We ran r2SCAN on a Ga atom (bonded to 4 O; 3.10 Å from the defect) at an O vacancy holding two H (charge 0; as two H on metals; the missing O was bonded to 2 Ga and 1 Zn; nearest metals Ga at 1.9 Å, Zn at 2.1 Å, Ga at 2.5 Å, Ga at 3.1 Å and Zn at 3.4 Å) in non-crystalline InGaZnO4 (remark: not checked against measurements; a learned potential made the glass; with the core hole its sign may differ) and found that its Ga 1s XPS binding energy shift (initial-state approximation) referenced to the mean of all Ga sites in the defect-free film is 0.18 eV and its initial-state Ga 1s core-level binding energy shift relative to the same atom in the defect-free structure is 0.20 eV.

When an isolated pair of neutral Ti and I atoms (lowest electronic state found, relative to the separate atoms) is calculated with scalar-relativistic MP2 (remark: not checked against measurements), the interaction potential at an internuclear distance of 1.5 Å is 24.46 eV, the interaction potential at an internuclear distance of 1.6 Å is 15.47 eV, the interaction potential at an internuclear distance of 2.2 Å is -1.832 eV and the interaction potential at an internuclear distance of 2.4 Å is -2.876 eV.

We ran r2SCAN on vacancy-compensated Gd-doped Pca2₁ Hf0.5Zr0.5O2, Gd on 6.25% of cation sites and vacancies on 1.56% of O sites ((111) film, +3% biaxial strain, Hf15Zr15Gd2O63 SQS cell, homogeneous polarization switching via Pbcm with O crossing the cation planes) (remark: the same calculation in r2SCAN+rVV10 missed its lab check; real films switch at far lower fields) and found that its intrinsic coercive field for forward switching, from the steepest slope of the energy path is 19.1 MV/cm and its Ec,int from the path's maximum slope, backward direction is 17.7 MV/cm.

We ran r2SCAN on interstitial Co in Nb4N3 in I4/mmm (remark: not checked against measurements) and found that its impurity formation energy of Co with μ_Co = E_bulk(Co) is 2.58 eV.

We ran r2SCAN+rVV10 on MoO2Cl2 adsorbed on a full inhibitor layer of 1,2,4-triazole (bound by triazole → C2H2N3* + ½ H2; 5.6 per nm²), less one molecule per cell, on bare TiN(100) (1.78 nm² cell) (remark: not checked against measurements) and found that its adsorption energy for molecular (undissociated) adsorption, negative if favorable is -2.00 eV.

We ran LAK on r2SCAN geometries on a Zn atom (bonded to 4 O; 3.52 Å from the defect) at an O vacancy holding two H (charge +2; as one H on metal and a hydroxyl; the missing O was bonded to 1 In, 1 Ga and 2 Zn; nearest metals In at 1.8 Å, Zn at 2.0 Å, Zn at 2.2 Å, Ga at 2.4 Å and Zn at 3.6 Å) in amorphous phase of In-Ga-Zn-O with 2:1:1 cation stoichiometry (remark: such values missed their lab check; a learned potential made the glass) and found that its nuclear quadrupole coupling constant C_Q of ⁶⁷Zn is 24.4 MHz.

We ran rev-vdW-DF2 on an ordered monolayer of the thiol C4H10S (R-SH → RS* + ½ H2, R = butyl) on clean Ru(0001) single-crystal surface (3.97 molecules/nm², 1 per cell) and found that its number of gauche defects in the chains is 0 per cell, its average number of bonds formed with the substrate is 2 per molecule and its mean S_ads–Ru_surf bond length is 2.35 angstrom.

When an isolated pair of neutral Sc and Hf atoms (lowest electronic state found, relative to the separate atoms) is calculated with scalar-relativistic CCSD(T) (remark: not checked against measurements; lacks spin-orbit coupling, which matters here), the interaction potential at an internuclear distance of 2.2 Å is -0.378 eV.

We ran RPBE//r2SCAN+rVV10 on the reaction AlMe3 → AlMe2* + Me* (dissociative adsorption) on bare α-Al2O3(0001) (1.37 nm² cell) (remark: not checked against measurements; the path is probably at a poor site) and found that its ΔE from reactants at infinite separation to product is -1.51 eV.

We ran r2SCAN on InP in F-43m, no. 216 (shear plane (111), shear direction [11-2], isotropic tension held at 2 GPa, remaining stresses relaxed, with the hydrostatically expanded crystal as the stress and strain reference) and found that its ρv² of the slowest elastic wave under 35% shear strain is 3.9 GPa.

We ran PBEsol on the band of the symmetric Si-Cl stretch of Cl bonded to Si (mixed with the skeletal bend at Si bonded to C, two Cl and N; one mode per cell) at the reacting site after the step N-H* + Si(nPr)Cl3 → N-Si(nPr)Cl2* + HCl on β-Si3N4(0001) with 6.0 NH2/nm² and 6.0 NH/nm² (A_cell = 1.5 nm²) (remark: not checked against measurements; the product may have lower forms; less sure, as it couples to atoms that were held) and found that its IIR per cell (E ⊥ surface) is 15 km/mol.

We ran RPBE//rev-vdW-DF2 on the NH/ZrSi2(021) adlayer (Si-terminated substrate, axes c < a < b) (lateral cell area: 0.92 nm²) (remark: not checked against measurements; the surface itself rearranges) and found that its average formation energy per adsorbate with respect to NH3 and H2 gases, 8.7 adsorbates/nm² is -0.15 eV, its average formation energy per adsorbate with respect to NH3 and H2 gases, 10.9 adsorbates/nm² is -0.10 eV and its average formation energy per adsorbate with respect to NH3 and H2 gases, 13.1 adsorbates/nm² is 0.02 eV.